r2SCAN-D4//ωB97X-D3(BJ) run on gas-phase dissociative ionization e⁻ + Ir(EtCp)(cod) → Ir(cod) + EtCp⁺ + 2 e⁻, cod: 1,5-cyclooctadiene (remark: not checked against measurements; a ground state's spin is unsure) finished: E_th (thermochemical, 0 K) = 12.55 eV
ωB97M-V//ωB97X-D3(BJ) run on the gas-phase ion-pair formation e⁻ + Ge(NMe2)2 → Ge(NMe2)⁺ + NMe2⁻ + e⁻ (remark: not checked against measurements) finished: E_th (thermochemical, 0 K) = 8.81 eV
r2SCAN-D4//ωB97X-D3(BJ) run on gas-phase dissociative ionization e⁻ + Hf(OMe)4 → Hf(OMe)3 + OCH3⁺ (rearranged) + 2 e⁻ (remark: not checked against measurements) finished: E_th (thermochemical, 0 K) = 12.29 eV
B2GP-PLYP-D3(BJ)//ωB97X-D3(BJ) run on gas-phase dissociative attachment (e + SiH(NH2)3 → NH2 + SiH(NH2)2⁻) (remark: not checked against measurements) finished: E_th (thermochemical, 0 K) = 3.98 eV
B2GP-PLYP-D3(BJ)//ωB97X-D3(BJ) run on gas-phase dissociative attachment (e + Co(SiCl3)(CO)4 → CO + Co(SiCl3)(CO)3⁻) (remark: not checked against measurements; the double hybrid and the other functionals disagree; spin-contaminated) finished: E_th (thermochemical, 0 K) = 0.32 eV
r2SCAN-D4//ωB97X-D3(BJ) run on gas-phase electron-impact dissociative ionization e + RuOF → RuO⁺ + F + 2e (remark: not checked against measurements; a ground state's spin is unsure) finished: E_th (thermochemical, 0 K) = 13.64 eV
ωB97M-V//ωB97X-D3(BJ) run on the gas-phase dissociative ionization e⁻ + TiCp(OMe)3 → TiCp(OMe)2⁺ + OCH3 + 2 e⁻ (remark: not checked against measurements) finished: E_th (thermochemical, 0 K) = 9.87 eV
CCSD(T)//ωB97X-D3(BJ) run on Cl⁺ fragment ion production via e⁻ + SiCl3(OH) → SiCl2(OH) + Cl⁺ + 2e⁻ in the gas phase (remark: not checked against measurements) finished: E_th (thermochemical, 0 K) = 17.71 eV
PBE0-D3(BJ)//ωB97X-D3(BJ) run on H⁻ production by DEA to gas-phase CH2(SiH3)2 with SiH3CHSiH3 as the neutral fragment, parent molecule: 1,3-disilapropane (remark: not checked against measurements) finished: E_th (thermochemical, 0 K) = 3.48 eV
CCSD(T)//ωB97X-D3(BJ) run on Cl⁺ fragment ion production via e⁻ + MgClBr → MgBr + Cl⁺ + 2e⁻ in the gas phase (remark: not checked against measurements) finished: E_th (thermochemical, 0 K) = 17.62 eV
CCSD(T)//ωB97X-D3(BJ) run on gas-phase electron-impact dissociative ionization e + CH3I → CH3⁺ + I + 2e finished: E_th (thermochemical, 0 K) = 12.12 eV
PBE0-D3(BJ)//ωB97X-D3(BJ) run on gas-phase DEA channel MgI(NH2) + e⁻ → MgI + NH2⁻ (remark: not checked against measurements) finished: E_th (thermochemical, 0 K) = 2.77 eV
PBE0-D3(BJ)//ωB97X-D3(BJ) run on Cl⁻ + SiCl(OH)2⁺ ion-pair channel of gas-phase SiCl2(OH)2 under electron impact (remark: not checked against measurements) finished: E_th (thermochemical, 0 K) = 8.53 eV
CCSD(T)//ωB97X-D3(BJ) run on gas-phase dissociative electron attachment e⁻ + TeMeCl → TeCl + CH3⁻ (remark: not checked against measurements) finished: E_th (thermochemical, 0 K) = 2.16 eV
r2SCAN-D4//ωB97X-D3(BJ) run on the gas-phase dissociative electron attachment e⁻ + InMe(NEtMe) → In(NEtMe) + CH3⁻ (remark: not checked against measurements) finished: E_th (thermochemical, 0 K) = 0.87 eV
ωB97M-V//ωB97X-D3(BJ) run on gas-phase dissociative ionization e⁻ + HfCpF3 → HfF3 + Cp⁺ + 2 e⁻ (remark: not checked against measurements) finished: E_th (thermochemical, 0 K) = 12.75 eV